DFT results

- V4Rh5In [P4/mmm]: DFT-r2SCAN bulk modulus K 214 GPa
- MgZnSe2 [I-42d]: r²SCAN+rVV10 bulk modulus K 58 GPa
- IrVZn2 [F-43m]: DFT-r2SCAN bulk modulus K 200 GPa
- Ge2Si8TaW4 [I4/mmm]: DFT-r2SCAN bulk modulus K 217 GPa
- PdS2Se4V2 [C2/m]: r²SCAN+rVV10 bulk modulus K 45 GPa
- IrScZn4 [F-43m]: DFT-r2SCAN bulk modulus K 148 GPa
- InMo6Se8 Chevrel phase: DFT-r2SCAN bulk modulus K 38 GPa
- Se6Sn5Sr [C2/m]: r²SCAN+rVV10 bulk modulus K 51 GPa
- Ca2O6OsSc [P2_1/c]: DFT-r2SCAN bulk modulus K 172 GPa
- CaMg2MnS4 [I4/mmm]: DFT-r2SCAN bulk modulus K 74 GPa
- C20H44Li2N4 [P-1]: r²SCAN+rVV10 bulk modulus K 11 GPa
- AlBCu2S4 [I-4]: DFT-r2SCAN bulk modulus K 103 GPa